According to r2SCAN+SOC, Be2CdTe3 in I4/mmm has a calculated band gap of 0.00 eV.